formula, symmetry, case, theory, remark, result
enargite-type Cu3PS4, -, "(001) biaxial strain, ε = +0.8%", PET-MAD-S 1.6 (machine-learned potential), -, "energy relative to the unstrained cell 1.035 meV/atom; mean in-plane stress, positive in tension 1.245 GPa"
BaPt2As, I-42d, "uniaxially strained by -3% along [110], zero transverse strain", OFR2, doubtful, energy relative to the unstrained cell 7.575 meV/atom
ScIn3AlN5, R3m, "uniaxially strained by +3% along [1-100], zero transverse strain", SevenNet-l3i5 (machine-learned potential), -, "energy relative to the unstrained cell 8.927 meV/atom; uniaxial stress, positive in tension 6.343 GPa"
MgHgS2, R-3m, "(0001) biaxial strain, ε = -0.5%", DFT-LDA, -, "energy relative to the unstrained cell 0.364 meV/atom; mean in-plane stress, positive in tension -0.387 GPa"